DFT results

According to WC, ilmenite-type TiCoO3 (0001) (4.6 Å slab) has an E_vac − EF of 5.43 eV.
According to DFT (PBEsol), the (11-20) surface of PtPdSi4 (R-3m) (8.7 Å film) has an E_vac − EF of 4.64 eV.
When Te (hexagonal, P3121) is measured, the work function is 4.95 eV. According to DFT (PBE), the (0001) surface of trigonal Te (P3121) (13.9 Å film) has an E_vac − EF of 4.72 eV.
At the DFT (PBEsol) level, a neutral Sb-on-Se antisite defect (next to 3 In and 3 Sb) in a sheet of InSbSe3 (35 atoms/cell) (remark: doubtful) shows an E_vac − EF of 5.72 eV.
At the optB88-vdW level, a thin film exposing the (001) face of Pt2Mo (~12 Å thick, outermost Pt replaced by Ag) shows an E_vac − EF of 4.90 eV.
At the DFT (PBEsol) level, B20 RuGe (001) (P2_13) (4.8 Å slab) shows an E_vac − EF of 4.80 eV.
According to RPBE, CdSb4 (001) (P2_1/c) (9.1 Å slab) has an E_vac − EF of 4.47 eV.
According to DFT (PBE), a neutral vacancy on the Nb sublattice in a sheet of NbS2 (36 atoms/cell) has an E_vac − EF of 6.11 eV.
Experiment gives the (110) surface of W (Im-3m) a work function of 5.44 eV (single crystal, (110) face, measured with Sr atomic beam, hot surface, surface ionisation). At the DFT (PBE) level, body-centered cubic W (110) (4.5 Å slab) shows an E_vac − EF of 4.55 eV.
According to DFT (PBEsol), a 2D sheet of ordered FeS0.5Te0.125Se0.375 has an E_vac − EF of 4.83 eV.
At the DFT (PBEsol) level, RuY3 (100) (Pnma) (3.6 Å slab) shows an E_vac − EF of 2.85 eV.
Measurements on NiSi2 (Fm-3m) find a work function of 5.03 eV. According to DFT (PBE), NiSi2 (110) (Fm-3m) (7.7 Å slab) has an E_vac − EF of 4.61 eV.
At the r2SCAN+D4 level, L12-ordered CuAu3 (111) (11.5 Å slab) shows an E_vac − EF of 5.12 eV.
At the DFT (PBEsol) level, alpha-LaC2 (001) (6.5 Å slab) (remark: doubtful) shows an E_vac − EF of 4.10 eV.
At the DFT (PBEsol) level, the (001) surface of Pt3Ag2 (C2/m) (13.5 Å film) shows an E_vac − EF of 4.54 eV.
According to DFT (PBE), AlCu2Ni (11-20) (P3m1) (4.0 Å slab) has an E_vac − EF of 4.47 eV.